First-principles data

At the evGW0@r2SCAN level, TiLi2F6 in P42/mnm, tetragonal ((100) plane strained biaxially by +1.6%) shows a computed smallest direct gap of 9.554 eV. At the SevenNet-l3i5 (machine-learned potential) level, Ca4K2RbCsAs4 in I4mm, tetragonal shows a shear modulus (Hill average) of 8.73 GPa, a Young's modulus (Hill average) of 22.52 GPa, an elastic constant C11 of 36.65 GPa, an elastic constant C12 of 7.57 GPa, an elastic constant C13 of 12.41 GPa and an elastic constant C33 of 23.82 GPa.